First-principles data

1. HfW2O8 (C2/c): DFT-HSE06 calculated Eg 5.12 eV
2. Hf3YN4 (P63/mmc), (0001) face: RPBE ΔE_ads of undissociated N2 at the RPBE level -0.97 eV
3. C3AsN3F8 (C2/c), (20-3) face: r²SCAN+rVV10 (remark: perhaps lowered by a distortion) γ_surf 0.14 J m-2
4. Nb3S4 (P63/m): r²SCAN+rVV10 modulus of rigidity (G) 55 GPa, modulus of elasticity in tension 139 GPa
5. Bi2SeS2 (R-3m): r²SCAN+D4 modulus of rigidity (G) 19 GPa, modulus of elasticity in tension 48 GPa
6. AlTi4C3 (P63/mmc): DFT (LDA) magnetic moment per atom 0.00 μ_B/atom
7. zinc-blende magnesium selenide, (110) face: the study of adsorption in HSE06 (starting from r²SCAN's structures) hybrid-DFT (HSE06) adsorption energy for *O 1.55 eV, hybrid-DFT (HSE06) adsorption energy for *S 0.70 eV, difference in adsorption energies (O minus S) at the HSE06 level 0.85 eV
8. rhombohedral lanthanum iron oxide: r²SCAN+U magnetic moment per atom 0.00 μ_B/atom; vs observed: LaFeO3 (orthorhombic perovskite, Pnma): saturation moment per atom = 0.0088 μB (single crystal, in a saturating field, weak ferromagnetic moment of canted antiferromagnet)
9. Pt7Ge (Fm-3m): DFT-r2SCAN modulus of rigidity (G) 46 GPa, modulus of elasticity in tension 129 GPa
10. Sn4Rb3 (Immm), (001) face: DFT-r2SCAN work function φ 1.98 eV
11. BeIn2Se4 (I-42m): r²SCAN+rVV10 hydrogenic donor binding energy 23.6 meV, effective donor Bohr radius aD 30.0 Å, effective static dielectric constant seen by a point charge 10.2
12. Al5Mn2Sc (I4/mmm), (101) face: DFT-r2SCAN work function φ 4.40 eV